Computed values

the copper cadmium aluminum selenide CuCdAlSe3 (Cm) was studied in r2SCAN meta-GGA, where its mean distance between the selenium site and the 4 closest atoms equals 2.498 angstrom.
Within r2SCAN+rVV10, PtSeBr2 (P21/m) is found to have a mean distance between the selenium site and the 4 closest atoms of 2.521 angstrom.
the magnesium zinc selenide MgZn3Se4 (Pm) was studied in r2SCAN meta-GGA, where its mean distance between the selenium site and the 4 closest atoms equals 2.486 angstrom.
the magnesium cadmium zinc selenide MgCdZnSe3 (Cm) was studied in r2SCAN meta-GGA, where its mean distance between the selenium site and the 4 closest atoms equals 2.563 angstrom.